Calculated properties

Formula  Symmetry  Method  Result
Th2Si3  P6/mmm  r²SCAN  formation energy from the elements -0.66 eV/atom
monoclinic Sc4TaN5(31-2)  No. 12  r2SCAN+rVV10  vacuum work function 2.24 eV
tetragonal Zn5TeSe4  No. 82  G₀W₀@r2SCAN (with r2SCAN's spin-orbit coupling added)  smallest direct bandgap in single-shot GW (G₀W₀) with spin–orbit effects 2.40 eV; calculated G0W0+SOC direct–fundamental gap difference 0.00 eV
tetragonal Hf4NbC4  No. 87  r²SCAN  average volume per atom 13.6 Å3/atom
monoclinic Sr23CuSn4O32  No. 10  Slack's formula on r2SCAN's elastic constants  Slack-model lattice thermal conductivity κL at room temperature 2.5 W/(m·K)
tetragonal Ca14HgZnO16  No. 123  HSE  formation energy from the elements -2.71 eV/atom
tetragonal CaCu2O4  No. 88  r2SCAN+U  average volume per atom 10.9 Å3/atom
orthorhombic BaBiO2Cl  No. 63  DD-r2SCANH with spin-orbit coupling  Eg^dir − Eg (DD-r2SCANH) 0.03 eV